Computed values

4H-SiC (space group P63mc), vanadium (V, which isn't a vacancy) on Si's site next to a vacancy of C, 4H polytype, charge 0, spin 1/2, on the hexagonal site of C and the hexagonal site of Si, about Cs symmetry, nucleus: Si with 3 C at 1.86 to 1.90 Å, 2.79 Å from the atom with the most spin, mean of 2 alike / DD-PBE0 on HSE06 geometries (remark: the isotropic part lacks core polarization) / ²⁹Si isotropic hyperfine coupling constant 14.5 MHz / A_dip(²⁹Si) (A∥ = A_iso + 2A_dip) -3.12 MHz